{"formula": "HfZr2Zn3", "sg": "P4/mmm", "xc": "HISS", "remark": "without LO-TO splitting", "highest optical phonon frequency at Γ [1/cm]": 204}
{"formula": "YSc3O6", "sg": "R-3", "xc": "PBEsol", "remark": "without LO-TO splitting", "highest optical phonon frequency at Γ [1/cm]": 630}
{"formula": "AgNiTi", "sg": "I4mm, #107", "xc": "PET-OMat-S (machine-learned potential)", "remark": "without LO-TO splitting", "highest optical phonon frequency at Γ [1/cm]": 256}
{"formula": "AlIn3S6", "sg": "Cm, #8", "xc": "HSE06+D3(BJ)", "remark": "without LO-TO splitting", "highest optical phonon frequency at Γ [1/cm]": 556}
{"formula": "AlCr2B", "sg": "P63/mmc, #194", "case": "under uniaxial strain of -0.8% in the [11-20] direction", "xc": "r2SCAN", "remark": "without LO-TO splitting", "highest optical phonon frequency at Γ [1/cm]": 724}
{"formula": "Pb2TeBr2", "sg": "R-3m, #166", "case": "lattice fixed to that of Pb2TeI2", "xc": "r²SCAN+rVV10", "remark": "without LO-TO splitting", "highest optical phonon frequency at Γ [1/cm]": 123}
{"formula": "PdNiMg2", "sg": "Fm-3m, #225", "xc": "HSE06", "remark": "doubtful: a missing or small moment may come from starting with too little spin, or none; without LO-TO splitting", "highest optical phonon frequency at Γ [1/cm]": 302}
{"formula": "In3GaAl3P7", "sg": "R3m", "xc": "PET-MAD-S 1.6 (machine-learned potential)", "remark": "without LO-TO splitting", "highest optical phonon frequency at Γ [1/cm]": 460}
{"formula": "NaBaSF", "sg": "P4/nmm", "xc": "r2SCAN", "remark": "without LO-TO splitting", "highest optical phonon frequency at Γ [1/cm]": 322}
{"formula": "HfTiN2O", "sg": "I4mm", "case": "-1.6% biaxial strain in the (110) plane", "xc": "BLYP+U", "remark": "without LO-TO splitting", "highest optical phonon frequency at Γ [1/cm]": 803}
{"formula": "Mg2Cd3SeTe4", "sg": "R3m", "case": "+2.4% biaxial strain in the (10-10) plane, other dimensions held", "xc": "r2SCAN", "remark": "without LO-TO splitting", "highest optical phonon frequency at Γ [1/cm]": 283}
{"formula": "Ga2CS", "sg": "I-42d, #122", "case": "lattice fixed to that of Al2CS", "xc": "PBEsol", "remark": "without LO-TO splitting", "highest optical phonon frequency at Γ [1/cm]": 721}